At the PET-MAD-S 1.6 (machine-learned potential) level, a two-dimensional crystal of TiSnSe2S2 shows an enthalpy of mixing from the two-dimensional end members TiSnS4 and TiSnSe4 of the same structure type of -2.155 meV/atom.